Simulation summary

Task: estimate the WC result for K2SrPbGe2O7 (P3) (remark: doubtful: it includes the strain energy of another functional's geometry).
Answer: formation energy -1.8 eV/atom

Task: estimate the DFT-LDA result for RbNaIrF6 (rubidium sodium iridium fluoride) (P312).
Answer: formation energy -2.4 eV/atom

Q: What does PET-OMat-S (machine-learned potential) give for intermetallic TaRh (Pm-3m)?
A: The formation energy is -0.3 eV/atom.

Task: estimate the r2SCAN meta-GGA result for SrMg2Zn6 (Immm).
Answer: formation energy -0.1 eV/atom